Simulation summary

An O atom (bonded to 2 In and 1 Ga; to 3 In and 1 Ga without the defect; 3.15 Å from the defect) at an O vacancy holding two H (charge 0; as two H on metals; the missing O was bonded to 2 In, 1 Ga and 1 Zn; nearest metals Zn at 2.0 Å, Ga at 2.4 Å, In at 2.5 Å, In at 2.5 Å and Ga at 3.3 Å) in low-density amorphous InGaZnO₄ (4.75 g/cm³) was studied in LAK on r2SCAN geometries (remark: such values missed their lab check; a learned potential made the glass), where its ¹⁷O quadrupolar coupling constant C_Q equals 1.63 MHz.